Computed values

| Formula | Case | Theory | Remark | Result |
|---|---|---|---|---|
| O₂Si≡Si• centre near the SiO2/Si(001) interface, model 2 | 0.9 Å into the amorphous SiO2 from interface 1, total charge 0, reaction: Si-H + HF → Si-F + H2 | r2SCAN+rVV10 | one path at one site in one model; the reactants have a lower arrangement; not checked against measurements | energy of the initial state with respect to a lone neutral passivated site and a free HF molecule -0.18 eV |
| a Ge dangling bond (backed by three Ge) near the interface of GeO2 on Ge(001) | 0.9 Å into the Ge from interface 1, total charge 0, reaction: Ge-H + HF → Ge-F + H2 | RPBE | one path at one site in one model; not checked against measurements | energy of the initial state with respect to a lone neutral passivated site and a free HF molecule 0.32 eV; E_TS − [E(neutral passivated site) + E(HF, gas)] 1.89 eV; final-state energy E_FS measured from the neutral passivated site and gas-phase HF at infinite separation 0.53 eV; reaction energy for infinitely separated reactants and products 0.18 eV |